Simulation summary

- KZnAs (space group P6₃/mmc, No. 194): PBEsol average electron effective mass 0.05 m_e
- NbSi2C3 (space group P3m1), -2.4% biaxial strain in the (11-20) plane: PBE electronic density of states near the Fermi level (within about 0.4 eV) 0.287 states/eV per atom, E_strain 18.98 meV/atom, mean in-plane stress σ_∥ (positive = tensile) -11.02 GPa
- GdYN₂ (space group P4/mmm, No. 123): MACE-MPA-0 (machine-learned potential) E_form -1.69 eV/atom
- beta-Si₃N₄, +0.5% biaxial strain in the (0001) plane: HSE06@PBE computed bandgap 5.87 eV; vs experiment: unstrained Si3N4 (amorphous): band gap 5.0 eV (298 K)
- β-Ge₃N₄ (space group P6₃/m, No. 176), +2.4% uniaxial strain along [0001], other dimensions held: HSE06@PBE computed minimum direct energy gap 3.076 eV
- MgGaAlSe4 (space group I-4), at 4 GPa: r2SCAN+D4 lowest zone-center optical phonon frequency (negative if imaginary) 85.56 cm⁻¹, average ε_∞ 5.710, isotropically averaged refractive index n(λ → ∞) 2.389, n_e − n_o 0.035
- Sr₃SSe₂ (space group P6̄m2, No. 187), on the lattice of Ca3SSe2: PBE average nearest-neighbor distance 2.934 Å, ⟨d_NN⟩ (Sr site, 6-fold coordination) 2.952 Å
- MnPtCu (space group P3m1): PET-OMat-S (machine-learned potential) (remark: not the ground state) E_form -0.05 eV/atom
- BaGdGe (space group Pnma, No. 62): PBE+U largest single-site spin moment (m_max) 7.110 μB
- YAlO₃ (space group R32, No. 155): r2SCAN lattice parameter a 5.348 Å, lattice constant c 13.76 Å, mass per unit volume 4.792 g/cm^3, average nearest-neighbor distance 2.006 Å, smallest first-neighbour distance of yttrium 2.140 Å, longest Y bond length in the first coordination shell 2.396 Å; vs experiment: YAlO3 (perovskite, Pnma): density 5.37 g/cm³ (single crystal)
- TlCl (space group Fm-3m): PBE+SOC bulk elastic modulus 18 GPa; vs experiment: TlCl (cubic, Pm-3m): bulk modulus 23.6 GPa (single crystal, 293 K, from single-crystal elastic constants)
- TiGaP (space group P-62m): LDA electronic density of states near the Fermi level (within about 0.2 eV) 0.719 states/eV per atom
- Ta₂Ag (space group I4/mcm, No. 140): EAM (force field) (remark: without LO-TO splitting) highest Γ-point phonon frequency 256 cm⁻¹
- ZrTiN (space group Cmmm, No. 65), -1% uniaxial strain along [010]: LDA electronic density of states near the Fermi level (within about 0.2 eV) 0.548 states/eV per atom
- Pt₂Pd₄Ge₂Si (space group Pm, No. 6): r2SCAN computed bandgap 0.00 eV
- Y₃AlO₆ (space group R3, No. 146): PBEsol V/N 12.5 Å³/atom
- RuNi₃GeSi₃ (space group Pm, No. 6): SevenNet-l3i5 (machine-learned potential) V/N 13.0 Å³/atom
- Ta₂CSi (space group Pmc2₁, No. 26): optB88-vdW (remark: doubtful: it includes the strain energy of another functional's geometry) E_form -0.15 eV/atom
- ordered CoGe₀.₂₅Si₀.₇₅ (space group P2₁, No. 4): SCAN computed bandgap 0.00 eV
- Li₂InSn (space group Fm3̄m, No. 225): AM05 electronic density of states near the Fermi level (within about 0.2 eV) 0.298 states/eV per atom
- HfZrO4 (space group Pban): HSE06@PBE computed bandgap 6.26 eV
- Ti₂NbPt (space group Fm3̄m, No. 225): r2SCAN lowest zone-center optical phonon frequency (negative if imaginary) 165.7 cm⁻¹
- RbPbI₂Br (space group Pmmm, No. 47), at 2 GPa: SCAN (remark: doubtful) average electron effective mass 0.22 m_e
- AgBiSeTe (space group R3m, No. 160), -2.4% biaxial strain in the (11-20) plane: revPBE+D3(BJ) m_h* (harmonic average over directions) 0.247 m_e, E_strain 1.490 meV/atom, mean in-plane stress σ_∥ (positive = tensile) -0.302 GPa
- Cs₄RhCuC₄ (space group P3̄m1, No. 164): PBEsol mass per unit volume 4.495 g/cm^3, average nearest-neighbor distance 2.204 Å, lattice parameter a 5.605 Å, lattice constant c 10.13 Å, ⟨d_NN⟩ (Cu site, 2-fold coordination) 1.821 Å
- ordered AlSe₀.₇₅S₀.₂₅ (space group P3m1, No. 156): vdW-DF-C09 average electron effective mass 0.77 m_e
- HoMn₆Sn₄Ge₂ (space group P6/mmm, No. 191): PBE V/N 16.5 Å³/atom
- Hf4Ni7Ge6 (space group Im-3m), +3% biaxial strain in the (001) plane: r2SCAN V/N 14.6 Å³/atom
- B1 ScN: r2SCAN computed bandgap 0.33 eV; vs experiment: band gap 0.9 eV
- Ru₄PdNi₃Si₄ (space group Pm, No. 6): PET-OMat-S (machine-learned potential) lowest zone-center optical phonon frequency (negative if imaginary) 99.82 cm⁻¹
- ordered Y₃Sc₀.₅In₀.₅N₄ (space group P2/m, No. 10), -0.5% biaxial strain in the (001) plane: optB88-vdW m_h* (harmonic average over directions) 0.455 m_e, E_strain 0.839 meV/atom, mean in-plane stress σ_∥ (positive = tensile) -1.907 GPa
- VPBr (space group P-6m2): PBE+D3(BJ) mass per unit volume 5.146 g/cm^3, average nearest-neighbor distance 2.448 Å, lattice parameter a 3.163 Å, lattice constant c 12.05 Å, ⟨d_NN⟩ (V site, 6-fold coordination) 2.448 Å